Calculated properties

Within r2SCAN meta-GGA, Be on Ga's site next to interstitial Li in zinc-blende GaAs (F-43m) (charge 0, atom: As with 1 Be at 2.35 Å, 3 Ga at 2.46 to 2.49 Å and 1 Li at 2.68 Å, 2.3 Å from the defect) is found to have a ground-state q_Bader(As) of -0.99 e and a defect-induced change in the Bader charge on arsenic of -0.32 e.

The V(Ga)-Si(In) associate in CuAu-I ordered In₀.₅Ga₀.₅As (In and Ga in alternate (001) planes (the real alloy is mostly random), charge -2, atom: As with 1 Si at 2.36 Å, 1 Ga at 2.49 Å and 1 In at 2.63 Å, 2.4 Å from the defect) was studied in r2SCAN meta-GGA, where its ground-state q_Bader(As) equals -0.61 e and its defect-induced change in the Bader charge on arsenic equals 0.08 e.

A surface As atom (bonded to 3 In, and to Al of the adsorbate; 0.2 Å below the adsorbate-free surface's top heavy atom; one of 2 alike) beside the adsorbed product of the step AlMe3 → AlMe2* + Me* on clean (110) surface of InAs (coverage 0.64 per nm²) was studied in r2SCAN on r2SCAN+rVV10 geometries (remark: the product may have lower forms), where its ground-state partial charge on As from Bader analysis equals -1.07 e, its QTAIM charge of As in the presence of the core hole, including the hole's charge equals -1.00 e and its initial-state ΔBE(As 3d5/2) range across like atoms (max − min) equals 0.21 eV.